Calculated properties

Formula & Case & Theory & Remark & Result \\
\hline
Cu2O(100) with bridging OH at an areal density of 5.6/nm², standing in for copper's native oxide & reaction HfCl4 → HfCl3* + Cl* at a full inhibitor layer of aniline (bound by aniline + OH* → C6H6N* + H2O; 4.2 per nm²), less one molecule per cell,, supercell area 1.43 nm², p_gas = 10 Pa & transition-state theory on optB88-vdW//r2SCAN+rVV10 & not checked against measurements; a lower path may exist; from a constrained structure, not a true saddle; the product can fall back, so it assumes a further step that takes 1 s; the top may be a constrained point on the way into the layer; with estimated vibrations & log10 of net reaction events per site per second at 150 °C, disregarding competing reactions 4.1; log10 of net reaction events per site per second at 250 °C, disregarding competing reactions 3.9; log10 of net reaction events per site per second at 350 °C, disregarding competing reactions 1.7 \\
polar dissociation of an isolated MnBr(CO)2 molecule to MnBr(CO)⁻ and CO⁺ by electron impact & - & PBE0-D3(BJ)//ωB97X-D3(BJ) & not checked against measurements & thermochemical onset at 0 K 13.44 eV \\